DFT results

When K2FeF4 (I4/mmm) is calculated with r2SCAN+U, the largest spin moment within a sphere is 3.44 μB.

We ran r2SCAN on CoGdSi₃ (I4mm) and found that its largest spin moment within a sphere is 7.02 μB.

When Co₈NiS₈ (Fm3̄m) is calculated with r2SCAN, the largest spin moment within a sphere is 0.48 μB.

When FrCmTe₂ (R3̄m) is calculated with r2SCAN+rVV10, the largest spin moment within a sphere is 6.85 μB.

We ran r2SCAN on FeGaY₄ (P1̄) and found that its largest spin moment within a sphere is 2.44 μB.

We ran r2SCAN on Na2Cm(CO3)(PO4) (P21/m) and found that its largest spin moment within a sphere is 6.41 μB.

When FeLa₄OS₆ (Cm) is calculated with r2SCAN, the largest spin moment within a sphere is 3.29 μB.

We ran r2SCAN on F₆OsYb (Fm3̄m) and found that its largest spin moment within a sphere is 0.74 μB.